Calculated properties

rev-vdW-DF2//r2SCAN+rVV10 run on tricarbonyl(2,3-dimethylbutadiene)ruthenium adsorbed on amorphous Al2O3 with 7.2 OH per nm², coverage 0.90 per nm², intact (remark: not checked against measurements; one small patch, and a learned potential made the glass; the surface is metastable, as it has a lower form) finished: binding energy to the surface (negative if bound) = -0.85 eV
HSE06-D3//r2SCAN+rVV10 run on acetylacetone (enol) adsorbed on Si(110), with one H on each top Si atom, coverage 0.80 per nm², intact (remark: not checked against measurements; at best metastable, as a reacted form is lower in r2SCAN+rVV10) finished: binding energy to the surface (negative if bound) = -0.46 eV
HSE06-D3//r2SCAN+rVV10 run on HNMe2 adsorbed on bare Si0.5Ge0.5(100), with buckled dimers (p(2×2)), coverage 0.82 per nm², intact (remark: the same calculation in r2SCAN+rVV10 missed its lab check; one random arrangement of the alloy) finished: binding energy to the surface (negative if bound) = -2.01 eV
r2SCAN+rVV10 run on H2O precursor or reactant on a dried a-SiO2 film surface with strained, exposed Si and 1.4 free OH/nm², coverage 0.69 per nm², intact (remark: this method missed its lab check; one small patch, and a learned potential made the glass; the surface is metastable, as it has a lower form; at best metastable, as a reacted form is lower in r2SCAN+rVV10) finished: binding energy to the surface (negative if bound) = -1.13 eV
RPBE//rev-vdW-DF2 run on MoO2Cl(ads) on Mo(321) (remark: the same calculation in rev-vdW-DF2 missed its lab check) finished: ΔE_ads (negative for stable adsorption) = -4.86 eV, E_form using solid Mo and HCl, H2O and H2 gases as references = -3.56 eV
ωB97M-V//r2SCAN+rVV10 run on HF* on rutile TiO2(110) chlorinated with 2.6 on-top and 2.6 bridging Cl per nm², coverage 0.87 per nm², intact (remark: not checked against measurements; depends on the slab's thickness) finished: binding energy to the surface (negative if bound) = -0.88 eV
rev-vdW-DF2 run on Ru(dmpd)2 adsorbed on Ru(10-15), dmpd: 2,4-dimethylpentadienyl (remark: this method missed its lab check; some starts fell apart, so it may be short-lived) finished: ΔE_ads (negative for stable adsorption) = -4.69 eV, ΔEf (vs. Ru(s), CH4(g), H2(g)) = 9.35 eV
vdW-DF2 run on HfCp2Cl2 adsorbed on bare W(110), coverage 0.88 per nm², intact (remark: the same calculation in r2SCAN+rVV10 missed its lab check; at best metastable, as a reacted form is lower in r2SCAN+rVV10) finished: binding energy to the surface (negative if bound) = -0.72 eV
r2SCAN+rVV10 run on HfCp2Cl2 adsorbed on bare Co(0001), coverage 1.19 per nm², intact (remark: this method missed its lab check) finished: binding energy to the surface (negative if bound) = -1.62 eV
r2SCAN+rVV10 run on adsorbed B2H6 on the O-terminated TiN(111) surface, where O fully occupies the next N layer and every third O carries one H, coverage 1.08 per nm², intact (remark: not checked against measurements; an idealized termination) finished: binding energy to the surface (negative if bound) = -0.39 eV
r2SCAN+rVV10//rev-vdW-DF2 run on surface-bound MoO2I on silicon-terminated Mo5Si3(110) (remark: the same calculation in rev-vdW-DF2 missed its lab check) finished: ΔE_ads (negative for stable adsorption) = -4.83 eV, E_form using solid Mo and HI, H2O and H2 gases as references = -2.93 eV
RPA@PBEsol//r2SCAN+rVV10 run on SiCl4 adsorbed on bare cubic TaN(100), distorted, coverage 0.65 per nm², intact (remark: not checked against measurements; partly dissociated, with a bond stretched by over 18%; the thin slab distorts; the surface is metastable, as it has a lower form; at best metastable, as a reacted form is lower in r2SCAN+rVV10) finished: binding energy to the surface (negative if bound) = -2.59 eV
rev-vdW-DF2//r2SCAN+rVV10 run on BCl3 on an a-HfO2 slab with a surface density of 6.7 F per nm², coverage 0.84 per nm², intact (remark: not checked against measurements; one small patch, and a learned potential made the glass; the surface is metastable, as it has a lower form) finished: binding energy to the surface (negative if bound) = -1.20 eV
r2SCAN+rVV10 run on Si(OH)(OtBu)3 adsorbed on bare Cu(111), coverage 0.67 per nm², intact (remark: this method missed its lab check) finished: binding energy to the surface (negative if bound) = -1.31 eV
rev-vdW-DF2 run on CO on Rh(111) with 4.0 preadsorbed I atoms per nm², 1.01 nm² cell (remark: this method missed its lab check on clean surfaces) finished: ΔE_ads (negative for stable adsorption) = -1.95 eV, ΔE_ads relative to the clean surface (positive = weaker adsorption) = 0.15 eV
RPBE//rev-vdW-DF2 run on surface-bound AlCl2F on aluminum-terminated Al3Ta(110) (remark: the same calculation in rev-vdW-DF2 missed its lab check) finished: ΔE_ads (negative for stable adsorption) = -1.61 eV, E_form using solid Al and HCl, HF and H2 gases as references = -4.72 eV
RPBE//rev-vdW-DF2 run on CH3I adsorbed on the Si-terminated (112) surface of tetragonal WSi2 (remark: the same calculation in rev-vdW-DF2 missed its lab check) finished: ΔE_ads (negative for stable adsorption) = -0.01 eV, formation energy taking CH4(g), HI(g) and H2(g) as reference states = 0.72 eV
vdW-DF2 run on NH2 adsorbed on bare Ir(111), coverage 0.98 per nm², intact (remark: the same calculation in r2SCAN+rVV10 missed its lab check) finished: binding energy to the surface (negative if bound) = -2.39 eV
rev-vdW-DF2//r2SCAN+rVV10 run on SiH4 on the SrO-terminated, hydroxylated tetragonal SrTiO3(001) surface (3.3 nm⁻² OH bridging two Sr atoms, 3.3 nm⁻² lattice OH), coverage 0.83 per nm², intact (remark: not checked against measurements; the real surface's reconstruction is left out; the surface is metastable, as it has a lower form) finished: binding energy to the surface (negative if bound) = -0.90 eV
r2SCAN+rVV10//rev-vdW-DF2 run on NiI2 adsorbed on NiSi(111) exposing both Ni and Si atoms (remark: the same calculation in rev-vdW-DF2 missed its lab check; some starts fell apart, so it may be short-lived) finished: ΔE_ads (negative for stable adsorption) = -4.14 eV, ΔEf (vs. Ni(s), HI(g), H2(g)) = -3.55 eV
RPA@PBEsol//r2SCAN+rVV10 run on HCl(ads) on a-InGaZnO4, OH site density 6.9 /nm², coverage 0.86 per nm², intact (remark: not checked against measurements; one small patch, and a learned potential made the glass; the surface is metastable, as it has a lower form; at best metastable, as a reacted form is lower in r2SCAN+rVV10) finished: binding energy to the surface (negative if bound) = -0.19 eV
HSE06-D3//r2SCAN+rVV10 run on HBr adsorption on OH- and H-covered Ge(100)-2×1, one OH and one H per dimer, all OH on the same side of the row, coverage 0.78 per nm², intact (remark: not checked against measurements; at best metastable, as a reacted form is lower in r2SCAN+rVV10) finished: binding energy to the surface (negative if bound) = -0.36 eV
optB88-vdW//rev-vdW-DF2 run on MoOBr4 adsorbed on Si-terminated hexagonal MoSi2(10-11) (remark: the same calculation in rev-vdW-DF2 missed its lab check; the surface itself rearranges) finished: ΔE_ads (negative for stable adsorption) = -3.46 eV, E_form using solid Mo and HBr, H2O and H2 gases as references = -4.87 eV
RPBE//rev-vdW-DF2 run on CH3C(CH3)NH adsorbed on CoSi(100) exposing both Co and Si atoms (remark: the same calculation in rev-vdW-DF2 missed its lab check) finished: ΔE_ads (negative for stable adsorption) = -0.63 eV, formation energy taking CH4(g), NH3(g) and H2(g) as reference states = 2.85 eV